Computed values

| crystal | theory | work of interfacial separation [J/m²] | shortest interatomic distance across the interface [Å] | interface dipole [eV] |
|---|---|---|---|---|
| P21/m HfSe3 (001)/F-43m BN (100) | r2SCAN+rVV10 | 0.48 | 2.03 | 0.20 |